Crystal & Case & Functional & Remark & Solute binding energy at the most stable site relative to a substitutional site in bulk CuAl$_{2}$, negative if bound [eV] \\
\hline
P substituting for Al at the (101)[010] symmetric tilt grain boundary in θ-CuAl2 & one solute atom per 0.92 nm² & DFT (PBEsol) & not checked against measurements; a lower structure of the clean boundary exists & -0.21 \\